Calculated properties

1. cubic Y2O3 in #206, interstitial carbon (C_{i}): r2SCAN with HSE06 band edges (remark: a lower state may be missing) zero-phonon transition energy for hole capture by the q = +1 defect 3.00 eV, Franck–Condon relaxation energy on hole trapping by the +1 charge state 1.28 eV, avg. phonon energy (h⁺ capture at q = +1) 85 meV, lower bound on the Huang–Rhys factor S for hole capture in charge state +1 15.0, ΔE_b (classical, nonradiative hole capture, q = +1) 0.58 eV, PL band width W(300 K) for hole capture by the +1 state 0.80 eV